First-principles data

compound; symmetry; method; result
Co3ZnB2; C2/m; DFT-r2SCAN; "average Bader volume per Co atom 9.8 Å^3; average Bader volume per Zn atom 11.7 Å^3; average Bader volume per B atom 6.7 Å^3"
RbLa2Br7; Cmmm; r2SCAN+rVV10; "average Bader volume per Rb atom 33.2 Å^3; average Bader volume per La atom 21.1 Å^3; average Bader volume per Br atom 41.1 Å^3"
LaInAl3; Imma; DFT-r2SCAN; "average Bader volume per La atom 23.7 Å^3; average Bader volume per In atom 27.5 Å^3; average Bader volume per Al atom 20.0 Å^3"
V6WRh; Cmmm; DFT-r2SCAN; "average Bader volume per V atom 11.5 Å^3; average Bader volume per W atom 19.5 Å^3; average Bader volume per Rh atom 19.7 Å^3"